Sc4AlN5(1 1 0) surface (space group No. 139), t_film = 6.7 Å by LDA (remark: doubtful: it includes the strain energy of another functional's geometry) => E_surf 1.54 J/m2
Fe2CoNi (space group No. 25), Pt substituting for Ni (PtNi) (next to 3 Co, 8 Fe and 1 Ni), 1-in-6 replacement by GGA-PBEsol => N(E) within ~0.4 eV of EF 1.093 states/eV per atom, spin polarisation in the vicinity of the Fermi level -32.05 %, total spin magnetic moment of the cell 43.07 μB, largest local spin magnetic moment μ_spin 2.560 μB
InGaBAs3 (space group P3m1), Sn substituting for As (next to 3 B and 1 Ga), 1 in 12 by PET-OMat-S (machine-learned potential) => substitutional energy -0.01 eV
PtNi2 (space group No. 164), biaxially strained by -3% in the (0001) plane ({111} in cubic notation) by rSCAN => N(E) within ~0.4 eV of EF 1.157 states/eV per atom, spin polarisation in the vicinity of the Fermi level -73.00 %, largest local spin magnetic moment μ_spin 0.829 μB
InGaAl3As5 (space group No. 8) by r²SCAN (remark: doubtful: it includes the strain energy of another functional's geometry) => enthalpy of formation -0.54 eV per atom
PtAu (space group P-6m2) by WC => N(E) within ~0.2 eV of EF 0.514 states/eV per atom, mean Fermi speed 7.215 10⁵ m/s
beta-tin nitride by SevenNet-0 (machine-learned potential) => bulk modulus 103 GPa [measured: Sn3N4 (γ, spinel, Fd-3m): bulk modulus = 149 GPa (equation of state)]
FeCo8Se4S4 (space group No. 139) by GGA-PBEsol => N(E) within ~0.4 eV of EF 0.527 states/eV per atom